Relaxed structures from a DFT study of the Al vacancy at the perfect basal screw dislocation in AlN (P63mc)

They can include metastable forms and reference structures, such as a clean host or a free molecule. Learned potentials proposed many of the starting structures, and made any amorphous part.

The defect in the dipole's cell (Al287N288, charge +2, net moment 3 μB), relaxed in r2SCAN:
575
Lattice="16.2484 -14.9327 1.5532 16.1962 14.9327 -1.5536 0 0 12.4276" pbc="T T T"
N 22.726 7.2 -0.684
Al 10.149 7.726 -0.576
Al 20.932 7.792 -0.51
N 20.941 9.683 -0.465
N 20.913 4.739 -0.44
Al 11.947 5.257 -0.386
N 11.942 7.15 -0.424
N 17.34 7.18 -0.386
Al 15.545 7.758 -0.362
Al 11.968 10.202 -0.414
Al 17.341 10.259 -0.35
N 15.544 4.68 -0.303
Al 17.329 5.29 -0.333
N 15.553 9.651 -0.341
N 17.338 12.153 -0.266
N 11.927 2.184 -0.183
N 17.323 2.195 -0.197
Al 15.526 2.786 -0.175
Al 15.552 12.732 -0.221
Al 17.326 0.301 0.028
Al 30.906 0.292 -0.026
N 15.558 -0.303 0.081
Al 11.957 0.284 0.138
Al 15.563 -2.203 0.239
N 3.766 2.212 0.199
N 11.965 -2.8 0.345
Al 21.003 -2.206 0.334
N 10.201 -0.305 0.339
Al 29.051 2.799 0.266
Al 10.179 -2.188 0.495
N 25.329 2.182 0.546
Al 7.435 2.791 0.524
N 10.161 -5.266 0.624
Al 22.782 -4.673 0.649
N 22.801 -2.746 0.638
Al 25.063 0.3 0.567
N 7.434 4.688 0.59
Al 25.428 5.294 0.642
Al 6.538 -4.655 0.92
Al 23.589 2.851 0.914
N 23.622 4.719 0.901
Al 23.64 7.794 0.85
N 26.418 -5.31 0.972
N 6.524 -2.759 0.96
Al 9.222 5.255 0.959
N 9.216 7.156 0.954
Al 26.475 -2.227 1.138
Al 20.01 5.327 1.121
N 20.027 7.208 1.062
Al 12.852 7.738 1.135
N 12.863 9.63 1.143
Al 20.031 10.271 1.108
Al 4.734 -2.186 1.18
N 9.174 2.187 1.227
N 20.004 2.216 1.242
N 12.853 4.673 1.189
N 18.232 4.7 1.224
Al 14.642 5.269 1.238
N 14.646 7.163 1.19
Al 18.231 7.784 1.16
N 18.239 9.675 1.193
Al 14.652 10.236 1.213
N 28.234 -2.835 1.257
Al 6.477 0.334 1.317
Al 18.204 2.808 1.332
N 14.652 12.134 1.314
Al 18.232 12.748 1.297
N 4.715 -0.289 1.392
N 14.629 2.186 1.396
Al 12.838 2.78 1.355
N 26.526 -0.345 1.451
N 31.793 -0.3 1.505
Al 1.129 0.308 1.5
Al 20.034 0.334 1.522
Al 28.241 0.298 1.522
N 18.274 -0.291 1.59
Al 14.646 0.288 1.615
N 14.638 -12.741 1.724
Al 18.233 -12.128 1.725
N 12.874 -0.307 1.706
N 14.665 -2.794 1.811
Al 18.269 -2.197 1.791
N 28.131 2.196 1.807
Al 4.674 2.814 1.796
N 18.246 -10.229 1.86
Al 14.651 -9.651 1.885
Al 20.04 -9.635 1.94
N 14.649 -7.758 1.929
Al 18.251 -7.16 1.934
N 18.268 -5.26 1.908
Al 14.658 -4.689 1.909
N 20.075 -2.763 1.891
Al 12.87 -2.202 1.868
Al 9.219 0.273 1.885
N 12.853 -10.247 1.964
N 20.048 -7.736 2.02
Al 12.853 -7.171 2.004
N 12.864 -5.28 2
Al 20.061 -4.675 1.981
N 6.431 2.187 1.95
Al 26.347 2.802 2.033
N 9.24 -2.767 2.094
N 23.993 -0.328 2.069
Al 6.498 5.269 2.132
N 9.234 -7.749 2.187
Al 23.675 -7.18 2.247
N 23.695 -5.267 2.223
Al 9.25 -4.663 2.191
Al 23.759 -2.224 2.232
N 26.346 4.685 2.161
N 7.455 -5.245 2.449
N 22.727 7.205 2.426
Al 25.503 -4.727 2.504
Al 7.457 -2.176 2.502
N 22.658 2.24 2.542
Al 22.717 5.322 2.473
Al 10.145 7.722 2.52
N 25.515 -2.832 2.624
N 10.155 4.676 2.557
Al 20.933 7.8 2.6
N 20.942 9.688 2.642
N 3.824 -2.769 2.734
N 7.503 -0.283 2.719
N 20.922 4.734 2.67
Al 11.947 5.259 2.718
N 11.941 7.154 2.679
N 17.335 7.183 2.719
Al 15.541 7.762 2.743
Al 11.958 10.201 2.687
Al 29.118 -2.217 2.844
Al 10.148 2.788 2.769
Al 20.877 2.857 2.762
N 15.542 4.681 2.802
Al 17.324 5.292 2.772
N 15.547 9.656 2.763
Al 17.336 10.262 2.756
N 17.328 12.157 2.841
N 11.927 2.184 2.923
N 17.317 2.195 2.908
Al 15.522 2.786 2.93
Al 15.539 12.736 2.886
N 2.02 -0.286 3.03
Al 3.804 0.32 2.999
Al 22.649 0.43 2.968
N 20.97 -0.28 3.137
N 29.121 -0.314 3.058
Al 25.541 0.245 3.091
Al 17.335 0.299 3.118
Al 30.893 0.297 3.08
N 15.563 -0.303 3.18
Al 11.957 0.284 3.244
N 17.336 -12.727 3.258
Al 15.55 -12.137 3.29
Al 15.564 -2.202 3.345
N 3.766 2.211 3.31
N 15.551 -10.242 3.424
Al 17.346 -9.644 3.423
N 17.367 -2.783 3.356
N 10.201 -0.304 3.446
Al 29.056 2.794 3.366
N 20.947 -10.218 3.495
Al 11.951 -9.65 3.543
N 17.35 -7.747 3.482
Al 15.553 -7.167 3.481
N 15.564 -5.272 3.465
Al 17.357 -4.682 3.451
N 11.967 -2.798 3.452
Al 20.986 -2.203 3.451
N 11.944 -7.758 3.569
Al 20.957 -7.162 3.59
N 20.974 -5.255 3.557
Al 11.961 -4.688 3.56
Al 10.18 -2.188 3.602
N 25.403 2.146 3.577
Al 7.435 2.791 3.631
Al 10.154 -7.152 3.721
N 10.163 -5.26 3.731
Al 22.769 -4.684 3.75
N 22.772 -2.765 3.743
N 7.432 4.689 3.697
Al 25.443 5.305 3.743
N 22.75 -7.759 3.771
Al 6.539 -4.649 4.029
Al 23.654 2.843 4.004
N 23.649 4.715 3.998
Al 23.643 7.798 3.958
N 26.41 -5.317 4.065
N 6.524 -2.755 4.068
Al 9.221 5.255 4.064
N 9.213 7.158 4.058
Al 26.436 -2.268 4.235
Al 20.006 5.331 4.224
N 20.024 7.211 4.165
Al 12.852 7.735 4.237
N 12.861 9.629 4.244
Al 20.031 10.271 4.216
Al 4.734 -2.184 4.288
N 9.174 2.189 4.334
N 19.985 2.218 4.349
N 12.852 4.673 4.294
N 18.227 4.704 4.328
Al 14.642 5.269 4.344
N 14.646 7.163 4.295
Al 18.229 7.786 4.265
N 18.237 9.676 4.296
Al 14.648 10.238 4.317
N 28.213 -2.836 4.363
Al 6.477 0.334 4.425
Al 18.192 2.812 4.437
N 14.635 12.14 4.42
Al 18.231 12.748 4.401
N 26.485 -0.379 4.535
N 4.716 -0.289 4.501
N 14.628 2.186 4.502
Al 12.837 2.78 4.461
N 31.76 -0.297 4.627
Al 1.111 0.306 4.613
Al 19.98 0.332 4.627
Al 28.214 0.281 4.627
N 18.24 -0.297 4.694
Al 14.652 0.288 4.719
N 14.644 -12.737 4.83
Al 18.232 -12.129 4.837
N 12.877 -0.305 4.812
N 14.667 -2.793 4.918
Al 18.261 -2.2 4.902
N 28.135 2.178 4.906
Al 4.674 2.814 4.904
N 18.245 -10.229 4.971
Al 14.653 -9.654 4.994
Al 20.039 -9.635 5.049
N 14.651 -7.759 5.036
Al 18.249 -7.16 5.044
N 18.264 -5.261 5.018
Al 14.659 -4.688 5.017
N 20.068 -2.769 5.01
Al 12.871 -2.201 4.975
Al 9.219 0.274 4.992
N 12.855 -10.249 5.072
N 20.047 -7.736 5.13
Al 12.856 -7.171 5.113
N 12.866 -5.279 5.109
Al 20.057 -4.676 5.09
N 6.431 2.189 5.059
Al 26.361 2.795 5.107
N 9.24 -2.767 5.202
N 23.803 -0.345 5.192
Al 6.497 5.266 5.242
N 9.239 -7.741 5.293
N 23.67 -5.281 5.333
Al 9.251 -4.663 5.3
Al 23.705 -2.219 5.329
N 26.352 4.676 5.257
Al 23.663 -7.191 5.353
N 22.728 7.201 5.526
N 7.457 -5.242 5.556
Al 25.476 -4.77 5.59
Al 7.458 -2.176 5.61
N 22.635 2.294 5.594
Al 22.723 5.314 5.569
Al 10.149 7.712 5.623
N 25.459 -2.884 5.697
N 10.154 4.68 5.664
Al 20.933 7.792 5.707
N 20.941 9.684 5.749
N 3.823 -2.769 5.84
N 7.503 -0.283 5.826
N 20.916 4.753 5.771
Al 11.948 5.257 5.824
N 11.944 7.151 5.783
N 17.336 7.184 5.825
Al 15.542 7.76 5.848
Al 11.966 10.179 5.794
Al 29.096 -2.225 5.948
Al 25.394 0.272 5.949
Al 10.148 2.79 5.876
Al 20.855 2.889 5.856
N 15.541 4.681 5.908
Al 17.325 5.293 5.88
N 15.548 9.655 5.865
Al 17.338 10.259 5.861
N 17.33 12.155 5.945
Al 22.494 0.517 5.997
N 11.926 2.186 6.029
N 17.314 2.198 6.017
Al 15.521 2.787 6.038
Al 15.543 12.731 5.987
N 2.018 -0.288 6.133
Al 3.802 0.32 6.104
N 20.899 -0.282 6.234
N 29.022 -0.325 6.206
Al 17.332 0.303 6.23
Al 30.841 0.286 6.203
N 15.56 -0.302 6.29
Al 11.957 0.285 6.35
N 17.327 -12.729 6.37
Al 15.538 -12.145 6.404
N 3.763 2.211 6.417
N 15.545 -10.249 6.537
Al 17.342 -9.647 6.533
N 17.363 -2.783 6.469
Al 15.562 -2.201 6.454
Al 29.025 2.763 6.484
N 20.946 -10.219 6.604
N 17.347 -7.75 6.591
Al 15.55 -7.171 6.591
N 15.563 -5.275 6.575
Al 17.355 -4.682 6.561
N 11.966 -2.799 6.559
Al 20.977 -2.188 6.568
N 10.201 -0.304 6.553
N 25.385 2.12 6.628
Al 11.954 -9.66 6.651
N 11.946 -7.766 6.677
Al 20.957 -7.162 6.699
N 20.976 -5.25 6.668
Al 11.961 -4.688 6.668
Al 10.18 -2.188 6.709
Al 7.436 2.793 6.74
Al 10.156 -7.156 6.831
N 10.163 -5.263 6.84
N 7.435 4.691 6.806
Al 25.442 5.283 6.848
N 22.748 -7.764 6.883
Al 22.769 -4.682 6.867
N 22.783 -2.737 6.892
Al 6.538 -4.653 7.137
Al 23.633 2.83 7.093
N 23.652 4.716 7.088
Al 23.644 7.783 7.064
N 26.412 -5.321 7.163
N 6.524 -2.758 7.175
Al 9.223 5.258 7.174
N 9.22 7.167 7.17
Al 26.396 -2.434 7.274
Al 20.01 5.321 7.34
N 20.025 7.205 7.275
Al 12.857 7.724 7.344
N 12.869 9.615 7.346
Al 20.031 10.268 7.322
Al 4.735 -2.186 7.394
N 9.175 2.19 7.441
N 19.986 2.225 7.443
N 12.853 4.674 7.401
N 18.226 4.704 7.435
N 14.651 7.16 7.402
Al 18.231 7.782 7.373
N 18.237 9.673 7.403
Al 14.657 10.229 7.424
N 28.199 -2.841 7.465
N 26.129 -0.533 7.545
Al 6.478 0.334 7.531
Al 18.198 2.813 7.546
Al 14.644 5.266 7.451
N 14.652 12.128 7.52
Al 18.233 12.746 7.506
N 4.717 -0.29 7.605
N 14.627 2.187 7.61
Al 12.836 2.78 7.568
N 31.762 -0.303 7.717
Al 1.111 0.305 7.712
Al 20.008 0.357 7.741
N 18.247 -0.291 7.807
Al 28.086 0.248 7.786
Al 14.646 0.288 7.826
N 14.619 -12.75 7.944
Al 18.23 -12.13 7.944
N 12.873 -0.306 7.919
N 14.663 -2.795 8.026
Al 18.262 -2.194 8.012
N 28.07 2.131 8.031
Al 4.675 2.815 8.01
N 18.245 -10.23 8.08
Al 14.64 -9.664 8.105
N 14.644 -7.768 8.145
N 18.265 -5.264 8.125
Al 14.656 -4.69 8.125
N 20.065 -2.774 8.118
Al 12.869 -2.2 8.082
Al 9.22 0.274 8.099
N 12.841 -10.276 8.188
Al 20.039 -9.634 8.158
N 20.048 -7.733 8.24
Al 12.851 -7.177 8.223
Al 18.248 -7.163 8.151
N 12.863 -5.284 8.217
Al 20.057 -4.681 8.201
N 6.431 2.188 8.165
Al 26.287 2.715 8.236
N 9.239 -2.769 8.309
N 24.896 -0.523 8.303
N 9.243 -7.756 8.4
N 23.684 -5.282 8.44
Al 9.25 -4.666 8.406
Al 23.832 -2.286 8.428
N 26.327 4.624 8.372
Al 6.5 5.269 8.352
Al 23.665 -7.194 8.46
N 22.698 2.29 8.638
N 22.727 7.187 8.632
N 7.457 -5.251 8.663
Al 25.505 -4.831 8.729
Al 7.457 -2.176 8.717
Al 22.718 5.29 8.668
N 25.542 -2.967 8.837
N 10.156 4.68 8.772
Al 10.155 7.707 8.751
Al 20.936 7.789 8.812
N 3.824 -2.771 8.946
N 7.503 -0.283 8.932
Al 20.932 2.809 8.938
N 20.919 4.716 8.878
Al 11.952 5.255 8.934
N 11.952 7.149 8.895
N 17.337 7.181 8.934
N 20.942 9.681 8.856
Al 11.989 10.158 8.911
Al 10.149 2.79 8.984
N 15.541 4.68 9.016
Al 17.325 5.291 8.986
Al 15.543 7.756 8.958
N 15.55 9.651 8.975
Al 17.34 10.257 8.969
Al 29.115 -2.254 9.056
N 11.927 2.186 9.138
N 17.314 2.195 9.123
Al 15.521 2.786 9.145
N 17.335 12.152 9.051
Al 15.548 12.729 9.094
N 2.02 -0.288 9.233
Al 3.803 0.319 9.208
N 20.788 -0.348 9.332
N 29.062 -0.346 9.261
Al 17.319 0.3 9.332
Al 30.866 0.287 9.285
N 15.552 -0.304 9.395
N 17.321 -12.73 9.475
Al 15.531 -12.146 9.507
Al 11.957 0.285 9.458
N 3.764 2.211 9.522
N 15.543 -10.252 9.643
Al 17.339 -9.648 9.639
N 17.361 -2.787 9.573
Al 15.56 -2.202 9.56
Al 29.011 2.776 9.586
N 20.949 -10.218 9.71
N 17.345 -7.75 9.698
Al 15.547 -7.173 9.696
N 15.561 -5.277 9.68
Al 17.353 -4.684 9.666
N 11.965 -2.799 9.666
Al 21.017 -2.214 9.664
N 10.201 -0.305 9.66
Al 11.927 -9.676 9.759
N 11.936 -7.779 9.784
Al 20.965 -7.157 9.807
N 20.993 -5.241 9.774
Al 11.958 -4.689 9.774
Al 10.179 -2.188 9.816
Al 7.436 2.791 9.846
Al 10.15 -7.161 9.938
N 10.161 -5.267 9.947
N 25.352 2.185 9.88
N 7.435 4.688 9.912
N 22.754 -7.758 9.994
Al 22.79 -4.668 9.972
N 22.835 -2.704 9.962
Al 25.103 0.354 9.976
Al 25.431 5.268 9.961
Al 6.539 -4.656 10.243
Al 23.58 2.835 10.157
N 23.63 4.715 10.217
Al 23.642 7.779 10.167
N 26.429 -5.334 10.305
N 6.524 -2.76 10.281
Al 9.223 5.254 10.284
N 9.218 7.156 10.282
Al 26.494 -2.387 10.399
Al 20.012 5.314 10.429
N 20.027 7.2 10.379
Al 20.032 10.268 10.428
Al 4.735 -2.187 10.5
N 26.634 -0.509 10.521
N 9.175 2.188 10.547
N 12.854 4.673 10.511
N 18.229 4.7 10.542
N 14.652 7.158 10.512
Al 12.859 7.725 10.463
Al 18.233 7.78 10.48
N 12.875 9.612 10.475
N 18.239 9.672 10.511
Al 14.66 10.229 10.537
N 28.267 -2.896 10.578
Al 6.477 0.333 10.637
N 19.997 2.209 10.555
Al 18.2 2.812 10.644
Al 14.645 5.265 10.56
N 14.666 12.126 10.634
Al 18.234 12.746 10.615
N 4.716 -0.291 10.711
N 14.63 2.186 10.719
Al 12.838 2.78 10.678
N 31.774 -0.302 10.811
Al 1.119 0.305 10.813
Al 19.934 0.337 10.845
N 18.212 -0.306 10.918
Al 14.648 0.288 10.936
Al 28.26 0.292 10.89
N 14.607 -12.75 11.045
Al 18.231 -12.129 11.047
N 12.875 -0.306 11.027
N 14.664 -2.794 11.133
Al 18.265 -2.209 11.113
Al 4.676 2.816 11.115
N 18.246 -10.229 11.183
Al 14.637 -9.661 11.207
N 18.268 -5.261 11.229
Al 14.655 -4.69 11.23
N 20.079 -2.778 11.217
Al 12.869 -2.201 11.189
Al 9.219 0.273 11.206
N 28.105 2.168 11.151
N 12.836 -10.269 11.287
Al 20.04 -9.632 11.262
N 14.642 -7.766 11.25
N 20.049 -7.732 11.342
Al 12.848 -7.177 11.325
Al 18.25 -7.161 11.256
N 12.862 -5.284 11.321
Al 20.062 -4.681 11.306
N 6.431 2.186 11.271
N 9.239 -2.769 11.415
Al 26.315 2.77 11.402
N 9.239 -7.766 11.506
N 23.705 -5.256 11.545
Al 9.249 -4.666 11.513
N 24.081 -0.307 11.453
N 26.338 4.661 11.497
Al 6.501 5.273 11.455
Al 23.678 -7.178 11.57
Al 23.801 -2.222 11.565
N 7.457 -5.254 11.769
Al 25.518 -4.74 11.838
Al 7.457 -2.177 11.823
N 22.642 2.283 11.813
Al 22.713 5.314 11.783
N 25.551 -2.828 11.945
Al 22.514 0.479 11.88
N 10.156 4.674 11.879
N 7.503 -0.284 12.039
N 3.825 -2.771 12.053
Al 10.149 2.787 12.091
Al 20.854 2.873 12.066
Al 29.132 -2.239 12.163
N 2.023 -0.287 12.34
Al 3.805 0.32 12.314
N 20.96 -0.282 12.407
N 29.138 -0.334 12.383
N 17.325 -12.729 12.576
Al 15.537 -12.141 12.607
N 15.545 -10.246 12.743
Al 17.341 -9.645 12.742
N 17.365 -2.784 12.68
N 20.95 -10.216 12.814
N 17.347 -7.748 12.802
Al 15.549 -7.169 12.8
N 15.563 -5.274 12.785
Al 17.356 -4.683 12.772
Al 11.938 -9.66 12.867
N 11.939 -7.767 12.89
Al 20.963 -7.16 12.913
N 20.987 -5.25 12.879
Al 11.959 -4.69 12.88
Al 10.149 -7.16 13.041
N 22.755 -7.754 13.095
